Calculated properties

Calculations on hexagonal CdS [P6$_3$mc, no. 186] (wurtzite phase, under uniaxial tensile stress in the [0001] direction) with r²SCAN yield a distance between the Cd-S neighbours that the load stretches most (at 20% tensile strain) of 3.056 Å.